a shorted capacitor of wurtzite Zn0.67Mg0.33O (0001) between Al-ended CoAl(001) electrodes, 8 cation planes thick, ordered alloy with zigzag chains of the rarer cation, CsCl-type CoAl strained to fit the film, single domain by spin-polarized r2SCAN+rVV10 on geometries relaxed without spin (remark: the same calculation in HSE06 missed its lab check; an interface reacted; sensitive to the k-mesh; carriers spilled into the film in r2SCAN+rVV10, so barriers and fields reflect a pinned band edge, not the interface) → electron injection barrier at the electrode from which the polarization points away -0.40 eV, n-type Schottky barrier with polarisation pointing towards the interface -0.58 eV, p-type Schottky barrier with polarisation pointing away from the interface 2.54 eV, hole Schottky barrier height with polarization pointing toward the interface 2.73 eV
short-circuited VN(001)/wurtzite Al0.67Sc0.33N(0001)/VN(001) capacitor, 8 cation planes thick, ordered alloy with zigzag chains of the rarer cation, rock-salt VN strained to fit the film, abrupt single-domain model by r2SCAN+rVV10 (remark: the same calculation in HSE06 missed its lab check; sensitive to spin) → electron injection barrier at the electrode from which the polarization points away 1.43 eV, n-type Schottky barrier with polarisation pointing towards the interface 0.62 eV, p-type Schottky barrier with polarisation pointing away from the interface 1.58 eV, hole Schottky barrier height with polarization pointing toward the interface 2.39 eV
short-circuited W(110)/Hf0.5Zr0.5O2(001)/W(110) capacitor with a polar Pca2_1 film, 8 cation planes thick, ordered alloy, bcc W strained to fit the film, abrupt single-domain model, polarization counted from cubic fluorite, with Zr in place of all the outermost cations at its top interface, polarized away from the top interface by TASK on r2SCAN+rVV10 geometries (remark: the same calculation in HSE06 missed its lab check) → electron injection barrier at the electrode from which the polarization points away 1.92 eV, n-type Schottky barrier with polarisation pointing towards the interface 2.41 eV, p-type Schottky barrier with polarisation pointing away from the interface 3.43 eV, hole Schottky barrier height with polarization pointing toward the interface 2.95 eV
a shorted capacitor of polar (Pca21) Hf0.5Zr0.5O2 (001) between Ti-ended TiN(111) electrodes, 8 cation planes thick, ordered alloy, rock-salt TiN strained to fit the film, abrupt single-domain model, polarization counted from cubic fluorite, with 1/2 N added for each outermost cation at its top interface, polarized toward the top interface by LDA on r2SCAN+rVV10 geometries (remark: the same calculation in HSE06 missed its lab check; a band edge is near the Fermi level in r2SCAN+rVV10, so carriers may spill into the film; electrons in the film probably pin an interface's barrier) → n-type Schottky barrier with polarisation pointing towards the interface 0.23 eV
a shorted capacitor of polar (Pca21) Hf0.5Zr0.5O2 (111) between Ir(111) electrodes, 6 cation planes thick, ordered alloy, fcc Ir strained to fit the film, abrupt single-domain model, polarization counted from cubic fluorite, with 1/2 O removed for each outermost cation at its top interface, polarized away from the top interface by TASK on r2SCAN+rVV10 geometries (remark: the same calculation in HSE06 missed its lab check) → electron injection barrier at the electrode from which the polarization points away 2.37 eV, n-type Schottky barrier with polarisation pointing towards the interface 2.70 eV, p-type Schottky barrier with polarisation pointing away from the interface 2.93 eV, hole Schottky barrier height with polarization pointing toward the interface 2.60 eV
short-circuited Mo(110)/HfO2(001)/Mo(110) capacitor with a polar Pca2_1 film, 8 cation planes thick, bcc Mo strained to fit the film, abrupt single-domain model, polarization counted from cubic fluorite, with 1 O added for each outermost cation at its top interface, polarized away from the top interface by PBEsol on r2SCAN+rVV10 geometries (remark: the same calculation in HSE06 missed its lab check) → electron injection barrier at the electrode from which the polarization points away 1.97 eV, n-type Schottky barrier with polarisation pointing towards the interface 2.03 eV, p-type Schottky barrier with polarisation pointing away from the interface 2.40 eV, hole Schottky barrier height with polarization pointing toward the interface 2.35 eV
short-circuited IrAl/KNbO3/IrAl (001) heterostructure with Ir-terminated IrAl and with KNbO3 in the tetragonal P4mm phase, 16 cation planes thick, ending in NbO2 below and KO above, CsCl-type IrAl strained to fit the film, abrupt single-domain model, polarized toward the top interface by TASK on r2SCAN+rVV10 geometries (remark: the same calculation in HSE06 missed its lab check; the electrode is strained by up to 6.1%; sensitive to the k-mesh; carriers spilled into the film in r2SCAN+rVV10, so barriers and fields reflect a pinned band edge, not the interface) → electron injection barrier at the electrode from which the polarization points away 0.26 eV, n-type Schottky barrier with polarisation pointing towards the interface -0.32 eV, p-type Schottky barrier with polarisation pointing away from the interface 2.18 eV, hole Schottky barrier height with polarization pointing toward the interface 2.76 eV
shorted capacitor of wurtzite Al0.67Sc0.33N (0001) on Mo(110) and under Ti-ended TiN(111), 8 cation planes thick, ordered alloy with zigzag chains of the rarer cation, bcc Mo and rock-salt TiN strained to fit the film, abrupt single-domain model, polarized toward the top interface by LDA on r2SCAN+rVV10 geometries (remark: the same calculation in HSE06 missed its lab check; the top electrode is strained by up to 5.6%) → electron injection barrier at the electrode from which the polarization points away 0.85 eV, n-type Schottky barrier with polarisation pointing towards the interface 1.44 eV, p-type Schottky barrier with polarisation pointing away from the interface 2.02 eV, hole Schottky barrier height with polarization pointing toward the interface 1.42 eV
(001)-oriented polar orthorhombic ZrO2 (space group Pca2_1) between short-circuited nitrogen-terminated WN(0001) electrodes, 8 cation planes thick, NiAs-type WN strained to fit the film, abrupt single-domain model, polarization counted from cubic fluorite by r2SCAN+rVV10 (remark: the same calculation in HSE06 missed its lab check; the electrode is strained by up to 6.8%; an electrode reconstructed) → electron injection barrier at the electrode from which the polarization points away 1.17 eV, hole Schottky barrier height with polarization pointing toward the interface 1.18 eV
tetragonal P4mm PbZr0.5Ti0.5O3(001) ferroelectric capacitor with Cr(001) electrodes under short-circuit boundary conditions, 17 cation planes thick, ending in PbO, ordered alloy, bcc Cr strained to fit the film, abrupt single-domain model by spin-polarized r2SCAN+rVV10 on geometries relaxed without spin (remark: the same calculation in HSE06 missed its lab check; sensitive to spin; a band edge is near the Fermi level in r2SCAN+rVV10, so carriers may spill into the film; electrons in the film probably pin an interface's barrier) → electron injection barrier at the electrode from which the polarization points away 0.24 eV, n-type Schottky barrier with polarisation pointing towards the interface 0.40 eV, p-type Schottky barrier with polarisation pointing away from the interface 2.56 eV, hole Schottky barrier height with polarization pointing toward the interface 2.41 eV
tetragonal P4mm PbZr0.5Ti0.5O3(001) ferroelectric capacitor with Rh(001) electrodes under short-circuit boundary conditions, 16 cation planes thick, ending in (Zr,Ti)O2 below and PbO above, ordered alloy, fcc Rh strained to fit the film, single domain, polarized away from the top interface by LDA on r2SCAN+rVV10 geometries (remark: the same calculation in HSE06 missed its lab check; the electrode is strained by up to 6.0%; an interface reacted) → electron injection barrier at the electrode from which the polarization points away 0.97 eV, n-type Schottky barrier with polarisation pointing towards the interface 0.54 eV, p-type Schottky barrier with polarisation pointing away from the interface 1.37 eV, hole Schottky barrier height with polarization pointing toward the interface 1.80 eV
wurtzite-phase Ga0.67Sc0.33N (0001) layer between two grounded Si-terminated NiSi2 (111) contacts, 8 cation planes thick, ordered alloy with zigzag chains of the rarer cation, fluorite-type NiSi2 strained to fit the film, abrupt single-domain model by PBEsol with a finer k-mesh on r2SCAN+rVV10 geometries (remark: the same calculation in HSE06 missed its lab check) → electron injection barrier at the electrode from which the polarization points away 1.50 eV, n-type Schottky barrier with polarisation pointing towards the interface 1.38 eV, p-type Schottky barrier with polarisation pointing away from the interface 1.54 eV, hole Schottky barrier height with polarization pointing toward the interface 1.66 eV
wurtzite Zn0.67Mg0.33O(0001) sandwiched between short-circuited Hf(0001) electrodes, 8 cation planes thick, ordered alloy with zigzag chains of the rarer cation, hcp Hf strained to fit the film, single domain by PBEsol on r2SCAN+rVV10 geometries (remark: the same calculation in HSE06 missed its lab check; an interface reacted; a band edge is near the Fermi level in r2SCAN+rVV10, so carriers may spill into the film) → electron injection barrier at the electrode from which the polarization points away -0.60 eV, n-type Schottky barrier with polarisation pointing towards the interface -0.49 eV, p-type Schottky barrier with polarisation pointing away from the interface 2.21 eV, hole Schottky barrier height with polarization pointing toward the interface 2.11 eV
short-circuited Cu(111)/wurtzite ZnO(0001)/Cu(111) capacitor, 8 cation planes thick, fcc Cu strained to fit the film, abrupt single-domain model by PBEsol on r2SCAN+rVV10 geometries (remark: the same calculation in HSE06 missed its lab check; sensitive to the k-mesh; a band edge is near the Fermi level in r2SCAN+rVV10, so carriers may spill into the film) → electron injection barrier at the electrode from which the polarization points away -0.53 eV, n-type Schottky barrier with polarisation pointing towards the interface -0.12 eV, p-type Schottky barrier with polarisation pointing away from the interface 1.23 eV, hole Schottky barrier height with polarization pointing toward the interface 0.82 eV
short-circuited Pt(111)/wurtzite Al0.67Sc0.33N(0001)/Pt(111) capacitor, 8 cation planes thick, ordered alloy with zigzag chains of the rarer cation, fcc Pt strained to fit the film, abrupt single-domain model, with 1 N removed and 1 O added for each outermost cation at its top interface, polarized toward the top interface by r2SCAN+rVV10 (remark: the same calculation in HSE06 missed its lab check; a band edge is near the Fermi level in r2SCAN+rVV10, so carriers may spill into the film) → electron injection barrier at the electrode from which the polarization points away 1.57 eV, n-type Schottky barrier with polarisation pointing towards the interface -0.11 eV, p-type Schottky barrier with polarisation pointing away from the interface 1.26 eV, hole Schottky barrier height with polarization pointing toward the interface 2.94 eV
(001)-oriented polar orthorhombic Hf0.5Zr0.5O2 (space group Pca2_1) between short-circuited tantalum-terminated TaN(111) electrodes, 8 cation planes thick, ordered alloy, rock-salt TaN strained to fit the film, abrupt single-domain model, polarization counted from cubic fluorite, with 1/2 O removed for each outermost cation at its top interface, polarized toward the top interface by PBEsol on r2SCAN+rVV10 geometries (remark: the same calculation in HSE06 missed its lab check; an electrode reconstructed) → electron injection barrier at the electrode from which the polarization points away 0.79 eV, n-type Schottky barrier with polarisation pointing towards the interface 0.47 eV, p-type Schottky barrier with polarisation pointing away from the interface 3.24 eV, hole Schottky barrier height with polarization pointing toward the interface 3.56 eV